PBEsol + Boltzmann transport gives orthorhombic CaAu2 in Imma (remark: the same calculation in r2SCAN missed its lab check) a λ_a at 295 K, electron mean free path from (ρλ)_a/ρ_ph,a of 14.6 nm, an EMFP at 295 K, ∥ b (ρλ product / phonon-limited resistivity) of 13.7 nm, an electron mean free path in the c direction at 295 K, as the ρλ product over the electron-phonon resistivity of 13.9 nm, an a-axis electron mean free path at 295 K (current-weighted average) of 15.4 nm, a current-weighted electron mean free path along the b axis at 295 K of 14.6 nm and a current-weighted electron MFP along c at 295 K of 14.2 nm.